DFT results

compound; space group; system; theory; remark; result
(101)-oriented α-cristobalite SiO2 with 4.9 single surface silanol groups per square nanometer; -; "etch step (*O)3Sn(OH) + HF(g) → (*O)3SnF + H2O(g) (HF replacing OH; Sn in place of the reacting Si atom), periodic slab with a lateral area of 1.63 nm²"; HSE06-D3(BJ)//r²SCAN+rVV10 with a ωB97M-V cluster correction; "r2SCAN+rVV10 missed its lab check on barriers; a higher saddle may lie on the way; the saddle covers only a later part of the step; the saddle covers only part of the step"; backward barrier from the surface-bound products 0.10 eV
nickel monosilicide (NiSi); Pnma; Au diffusion via vacancies, at a Si lattice site with a paired Si vacancy, cell axes ordered b < a < c, rich limits bounded by the pure elements or by spontaneously forming vacancies, no competing compounds included; optB86b-vdW on r²SCAN geometries; "the same calculation in r2SCAN missed its lab check; diffusion in real samples may be far faster"; "activation energy of diffusion with equilibrium vacancies, Ni-rich 2.15 eV; activation energy of diffusion with equilibrium vacancies, Si-rich 3.13 eV"
β-trisilicon tetranitride; -; Va_Si, spin-polarized, total moment 1 μB at charge state -1 and 0 μB at charge state -2; r²SCAN; "from an extrapolated curve; such values missed their lab check"; "Franck–Condon relaxation energy in charge state -1 after a vertical transition from charge state -2 0.48 eV; Huang–Rhys factor S for relaxation in charge state -1 from the geometry of charge state -2 7.2"
amorphous In-Ga oxide (In:Ga = 1:2); -; O atom (bonded to 1 In and 2 Ga at 1.85 to 2.28 Å), defect-free, quenched sample 1; r²SCAN with semicore states; "such values missed their lab check; a learned potential made the glass"; ¹⁷O quadrupolar coupling constant C_Q 4.38 MHz
gaseous PtF5; -; -; ωB97M-V//PBE0-D3(BJ); -; ground-state 2S+1 2
Re on free-standing graphene with an O_4 divacancy (O substituting rim carbons); -; at its adsorption site; r²SCAN+rVV10; this method missed its lab check; d⊥ from the sheet mid-plane 0.39 Å
amorphous In-Ga-O with In:Ga = 1:1; -; "O atom (neighbours Ga at 1.92 Å (which has 4 O), In at 2.12 Å (5 O), In at 2.15 Å (5 O); 2.53 Å from the defect) at an O vacancy (charge 0; the missing O was bonded to 3 Ga; nearest metals Ga at 1.5 Å, Ga at 1.7 Å, Ga at 2.5 Å, In at 3.0 Å and Ga at 3.3 Å), broadening of 1 eV, energy axis shifted so the ZnO peak matches experiment"; r²SCAN with a full core hole; "not checked against measurements; a learned potential made the glass"; "absolute height of the 1st of 4 peaks in the oxygen K-edge absorption spectrum 1.01 Mb; O K-edge XANES peak height (absolute cross section, 2nd of 4 peaks) 0.54 Mb; O K-edge NEXAFS cross section at the 3rd of 4 maxima 0.73 Mb; O K-edge NEXAFS peak height (absolute cross section, 4th of 4 peaks) 0.63 Mb"
WN; Pm-3m; F trapped at a vacancy of N, F next to 4 W and 8 N; RPBE on rescaled r²SCAN geometries; "not checked against measurements; the lowest interstitial has a host atom off its site, which may take a high barrier to reach; in the undisturbed crystal it would dissolve less, bind to vacancies much more strongly and perhaps move faster"; "interstitial F–vacancy binding energy without zero-point correction (positive = attractive) 3.32 eV; trapping energy of interstitial fluorine at the vacancy (positive if trapping is favourable, including r2SCAN zero-point energy) 3.32 eV"
SiCl4 on Si-terminated CoSi2(111); -; -; rev-vdW-DF2; this method missed its lab check on binding energies; "harmonic free energy of adsorption at 10 Pa and 200 °C 0.77 eV; harmonic free energy of adsorption at 10 Pa and 300 °C 1.00 eV; harmonic free energy of adsorption at 10 Pa and 400 °C 1.23 eV"
Hf-for-S substitution in a freestanding 2H-phase MoS2 monolayer; -; -; HSE06; not checked against measurements; formation energy when neutral (from hcp Hf and α-S) 2.59 eV
Si in hcp Ru at the symmetric tilt grain boundary with boundary plane (10-13) and rotation axis [1-210]; -; solute at the Ru site with the most free volume, 1 atom per 0.67 nm²; r²SCAN; this method missed its lab check; solute segregation energy, referenced to a substitutional site in bulk Ru (negative values favour segregation) -0.10 eV
adsorbed TaCl5 on the Si0.5Ge0.5(100)-2×1 surface with singly H-terminated dimers (one H per dimer atom); -; adsorbed without dissociation, 0.82/nm²; r²SCAN+rVV10; "not checked against measurements; one random arrangement of the alloy"; energy of adsorption, negative when adsorption is favorable -0.81 eV
CH3C adsorbed on Rh(111) precovered with 6.0 CH3C per nm²; -; 1.01 nm² cell; rev-vdW-DF2; -; "net atoms-in-molecules (AIM) charge of the adsorbate -0.24 e; work function change upon adsorption, ΔΦ -0.13 eV; upper end of the adsorbate's harmonic vibrational spectrum 2984 cm-1"
fluorine substituting for oxygen in amorphous indium gallium zinc oxide (In:Ga:Zn = 2:1:1); -; O site with Ga–O = 1.87 Å and In–O = 2.10, 2.25 Å before defect formation, EF = E_CBM, chemical potentials from ½F2 and ½O2; HSE06; "a learned potential made the glass; not checked against measurements; one site in one model"; "defect formation energy E^f[X^q] for q = +1 -1.17 eV; defect formation energy E^f[X^q] for q = -1 0.77 eV"
4H-carborundum; -; P_Si-F_i complex, 4H polytype, charge 0, on the Si site with 4 C at 1.88 to 1.89 Å, atom: C with 1 P at 1.85 Å, 3 Si at 1.87 to 1.98 Å and 1 F at 2.24 Å, 1.8 Å from the defect; HSE06 ΔSCF on r²SCAN geometries; such values missed their lab check; "C 1s binding energy shift with respect to the corresponding site in the pristine bulk 0.57 eV; ΔEB(C 1s) relative to the perfect-crystal C site average 0.54 eV"
AlN(0001), with NH2 on three in four of the top Al atoms and NH3 on the rest, carrying the product of N-H* + Ru(EtCp)2 → N-Ru(EtCp)* + EtCpH; -; H2 adsorbed, lateral cell area: 1.00 nm²; r²SCAN+rVV10; "not checked against measurements; the polar slab has an unscreened field; the precursor's own reaction is doubtful; the reference surface relaxed to a lower form"; energy change on adsorption of the intact molecule (negative if bound) -0.07 eV